Calculated properties

formula, symmetry, functional, result
thallium indium vanadium chloride TlIn₂VCl₆, P2₁/c, r2SCAN+U+rVV10, ⟨V_Bader⟩(Tl) 31.9 Å^3; ⟨V_Bader⟩(In) 28.1 Å^3; ⟨V_Bader⟩(V) 9.4 Å^3; ⟨V_Bader⟩(Cl) 28.6 Å^3
La-Sc-Zn compound LaScZn₁₀, Pmmm, r²SCAN, ⟨V_Bader⟩(La) 22.5 Å^3; ⟨V_Bader⟩(Sc) 13.2 Å^3; ⟨V_Bader⟩(Zn) 16.5 Å^3
Cs6IBr5, C2/m, r2SCAN+rVV10, ⟨V_Bader⟩(Cs) 41.3 Å^3; ⟨V_Bader⟩(I) 61.4 Å^3; ⟨V_Bader⟩(Br) 49.1 Å^3
Rh-Pt-Zn-Ga compound RhPtZnGa, Pmmm, r²SCAN, ⟨V_Bader⟩(Rh) 16.1 Å^3; ⟨V_Bader⟩(Pt) 18.5 Å^3; ⟨V_Bader⟩(Zn) 10.1 Å^3; ⟨V_Bader⟩(Ga) 10.8 Å^3